DFT results

We ran r2SCAN on a neutral Y vacancy in a sheet of YBr3 (32-atom cell) and found that its theoretical largest gap near E$_{F}$ is 2.933 eV and its theoretical HOMO-LUMO gap is 1.292 eV.
We ran PET-MAD-S 1.6 (machine-learned potential) on the (110) surface of Ca2Ta2O7 [C2/m] (5.4 Å film) and found that its surface formation energy is 0.92 J/m2.
We ran HISS on the (100) surface of Ti2Ni2Sn [P42/mnm] (6.7 Å film) (remark: doubtful: it includes the strain energy of another functional's geometry) and found that its surface formation energy is 2.14 J/m2.
We ran SevenNet-l3i5 (machine-learned potential) on titanium-site cobalt in 1T-titanium diselenide (1-in-9 replacement) (remark: doubtful: it includes the strain energy of another functional's geometry) and found that its substitutional energy is 2.91 eV.
When the MgHgZnTe$_{3}$ (010) surface [Cm] (6.7 Å thick layer) is calculated with PBEsol+D3, the EA is 3.69 eV.
We ran r2SCAN on the KNa$_{4}$I$_{5}$ (110) surface [I4/mmm] (9.8 Å thick layer) and found that its EA is 1.62 eV.
When Cd$_{2}$Zn$_{2}$Hg$_{2}$S$_{3}$Se$_{3}$ [Cm] is calculated with PBEsol (remark: doubtful: the gap is so narrow that the bands may be inverted), the effective mass of electrons is 0.04 m0.
When the (110) surface of Ti2TaMn [P4/mmm] (8.4 Å film) is calculated with optB88-vdW (remark: doubtful: it includes the strain energy of another functional's geometry), the surface formation energy is 2.28 J/m2.
We ran r2SCAN on Nb$_{2}$MoSi [P4$_{2}$/mmc] and found that its V/N is 15.8 Å³/atom.
When B4PAsSb2 [R3m] is calculated with vdW-DF2, the hole eff. mass (directional harmonic avg.) is 0.249 m0.
We ran r2SCAN on a neutral P vacancy (site 1 of 4) in In6P4AsSb [C2] (36-atom cell) and found that its theoretical HOMO-LUMO gap is 0.000 eV.
When Ca$_{4}$AlGa$_{3}$O$_{10}$ [C2] is calculated with N12-SX (remark: doubtful: it includes the strain energy of another functional's geometry), the enthalpy of mixing ΔH$_{mix}$ from the Ima2 end members Ca$_{2}$Ga$_{2}$O$_{5}$ and Ca$_{2}$Al$_{2}$O$_{5}$ is -7.018 meV/atom.
We ran r2SCAN on a neutral gold-on-copper antisite in CaAu$_{10}$Cu$_{2}$ [P-1] (26-atom cell, μ$_{i}$ = μ$_{i}$(pure element)) and found that its ΔE$_{f}$ is 0.25 eV.
We ran r2SCAN on Ta$_{7}$NbN$_{8}$ [P-6m2] and found that its V/N is 10.6 Å³/atom.
We ran r2SCAN on the Ru$_{2}$Si (001) surface [C2/m] (16.2 Å thick layer) and found that its electronic DOS in a window of about ±0.2 eV centered on the Fermi energy is 0.651 states/eV per atom.
We ran PBEsol on K$_{6}$ZnCdH$_{10}$ [I-42m] and found that its hole eff. mass (directional harmonic avg.) is 1.820 m0, its G$_{Hill}$ is 12.22 GPa, its aggregate Young's modulus Y (VRH) is 29.76 GPa, its maximum phonon frequency at Γ (simulation cell) is 1524 cm^-1, its enthalpy of mixing ΔH$_{mix}$ from the I4/mcm end members K$_{3}$ZnH$_{5}$ and K$_{3}$CdH$_{5}$ is 1.688 meV/atom and its Poisson's ratio from the Hill-averaged bulk and shear moduli is 0.218.
We ran r2SCAN on BaSr$_{2}$Cu [R-3m] and found that its V/N is 47.0 Å³/atom.
When RuRh$_{4}$Pt$_{7}$ [P-3m1] is calculated with r2SCAN, the a is 2.746 Å and the unit-cell edge length c is 26.88 Å.
When the neutral oxygen interstitial in KAgSiF$_{6}$ [P312] (27-atom cell, μ$_{i}$ = μ$_{i}$(pure element)) is calculated with PBEsol, the ΔE$_{f}$ is 1.61 eV.
We ran PBEsol on a neutral scandium-on-zirconium antisite in Sc$_{2}$Zr$_{2}$Ag [I4/mmm] (25-atom cell, μ$_{i}$ = μ$_{i}$(pure element)) and found that its ΔE$_{f}$ is 0.07 eV.
We ran r2SCAN on the Co$_{3}$AgCu$_{3}$ (11-20) surface [R3m] (3.8 Å thick layer) and found that its electronic DOS in a window of about ±0.2 eV centered on the Fermi energy is 0.492 states/eV per atom and its largest atomic spin magnetic moment is 2.082 μ_B.
When YAu$_{2}$Ga$_{2}$ [P4/nmm] is calculated with PET-MAD-S 1.6 (machine-learned potential), the bulk modulus is 106 GPa.
When the BaSrZnAl (11-20) surface [R3m] (8.9 Å thick layer) is calculated with r2SCAN, the average nearest-neighbor distance ⟨d$_{NN}$⟩ is 2.927 Å, the vertical distance between the film's topmost and bottommost nuclei is 7.234 Å and the shortest interatomic distance is 2.473 Å.
When the Mg$_{4}$PtPdGe$_{2}$ (11-20) surface [P-6m2] (4.4 Å thick layer) is calculated with MS-B86bl, the WF is 3.74 eV.
When the BaPdAg$_{2}$ (10-10) surface [R-3m] (8.0 Å thick layer) is calculated with HSEsol (remark: doubtful: it includes the strain energy of another functional's geometry), the surface formation energy is 0.72 J/m2.
We ran r2SCAN on tin-site indium in NbNiSn [P6$_{3}$/mmc] (1-in-12 replacement) and found that its electronic DOS in a window of about ±0.4 eV centered on the Fermi energy is 0.773 states/eV per atom.
We ran r2SCAN+rVV10 on Ge$_{6}$SnSe$_{8}$ [R-3] and found that its formation enthalpy is -0.20 eV per atom.
We ran HISS on the ZrPdSb (001) surface [Pnma] (7.9 Å thick layer) and found that its WF is 3.69 eV.
We ran HSEsol on iridium-site copper (next to 8 Ir and 4 Ru) in RuIr$_{3}$ [P4/mmm] (1-in-24 replacement) and found that its electronic DOS in a window of about ±0.4 eV centered on the Fermi energy is 0.721 states/eV per atom.
When a (110) thin film of Rb$_{2}$TeO$_{2}$F$_{4}$ (t$_{film}$ ≈ 10 Å, surface ∥ parent {10-10}_hex, K replacing the outermost Rb) is calculated with HSE06, the EA is 2.49 eV.
When Fe substituting for Cu in MgCu4In [F-43m] (1 in 16) is calculated with r2SCAN, the substitutional energy is 0.76 eV.
When Cu4AlGa3Se2Te6 [P1] is calculated with HSE06 (remark: doubtful: it includes the strain energy of another functional's geometry), the enthalpy of mixing ΔH$_{mix}$ from the Cm end members Cu$_{2}$Ga$_{2}$SeTe$_{3}$ and Cu$_{2}$Al$_{2}$SeTe$_{3}$ is 0.643 meV/atom.